With r2SCAN+U, we obtain for CoV2O6 (cobalt(II) metavanadate) [P21/c, No. 14] a Co-site V_zz of -9.83 ×10²¹ V/m², a cobalt electric field gradient (EFG) asymmetry parameter of 0.38, a Co quadrupolar coupling constant C_Q (absolute value) of 99.8 MHz, a highest Co NQR frequency of 21.1 MHz, a V-site V_zz of 3.97 ×10²¹ V/m² and a vanadium electric field gradient (EFG) asymmetry parameter of 0.58.